Computed values

[r2SCAN+U+rVV10] VCaKBr6 (C2/c): site moments (V) = 1.86 μB
[r2SCAN+U] MoFeSr2O6 (C2/m): site moments (Fe) = 3.95 μB, site moments (Mo) = -0.46 μB
[r2SCAN+rVV10] PuAc3K4S8 (R-3m): site moments (Pu) = 4.78 μB
[r2SCAN+U] VLi2NaF6 (R3): site moments (V) = 1.55 μB
[r2SCAN+U] PtNiBa2O6 (Fm-3m): site moments (Ni) = 1.74 μB, site moments (Pt) = 0.62 μB, site moments (O) = 0.21 μB
[DFT-r2SCAN] Fe6CrV (Pm-3): site moments (V) = -1.59 μB, site moments (Cr) = -2.55 μB, site moments (Fe) = 2.69 μB
[r2SCAN+rVV10] AlY6Te2 (P-62m): site moments (Al) = -0.04 μB
[DFT-r2SCAN] RhNi6Fe (P4/mmm): site moments (Fe) = 3.18 μB, site moments (Rh) = 0.83 μB
[r2SCAN+U] UGaTlBr6 (P-31c): site moments (U) = 1.97 μB
[DFT-r2SCAN] PuCm6O12 (R-3): site moments (Pu) = 2.90 μB, site moments (Cm) = 6.24 μB
[r2SCAN+rVV10] PuK2Br2Cl4 (C2/m): site moments (Pu) = 3.87 μB, site moments (Br) = -0.03 μB
[DFT-r2SCAN] TcAc6O12 (R-3): site moments (Tc) = 0.57 μB